Computed values

- TaTl3Se4 (110) surface (I-43m): the study of adsorption in HSE06+D4 (starting from r2SCAN+rVV10's structures) adsorption energy of hydrogen from HSE06 with the D4 dispersion correction 1.57 eV